SnCdK2S4 in No. 121 (P = 4.5 GPa) was studied in SevenNet-l3i5 (machine-learned potential), where its average volume per atom equals 23.1 Å³ per atom.
Within DFT (r2SCAN), AgNaAsCl6 in No. 5 (remark: doubtful: the average over energy may be far from the value at the Fermi level itself, and can even change the other way) is found to have a density of states within about 0.2 eV of the Fermi energy of 0.554 states/eV per atom.